First-principles data

When an O atom (bonded to 3 Ga and 1 Zn; to 2 Ga and 1 Zn without the defect; 2.50 Å from the defect) at an O vacancy holding two H (charge 0; as two H on metals; the missing O was bonded to 2 In and 2 Ga; nearest metals Ga at 1.8 Å, In at 2.1 Å, Ga at 2.4 Å, In at 2.5 Å and In at 3.6 Å) in amorphous InGaZnO$_{4}$ generated with a cooling rate of 270 K/ps is calculated with r2SCAN (remark: not checked against measurements; a learned potential made the glass; with the core hole its sign may differ), the O 1s binding energy shift without final-state effects, relative to the O average in the defect-free film is 0.47 eV and the initial-state O 1s core-level shift (CLS) from the same atom's binding energy in the pristine structure is -0.09 eV.